Be3ZnCd2Se3Te3 (P31m) by DFT (PBEsol) => longitudinal sound velocity vl (polycrystalline) 4.147 km/s, vt (polycrystal) 2.220 km/s, ΘD (elastic) 255.8 K
Cu2Co5 (Immm) by DFT (PBEsol) => longitudinal sound velocity vl (polycrystalline) 6.036 km/s, vt (polycrystal) 3.175 km/s, ΘD (elastic) 480.5 K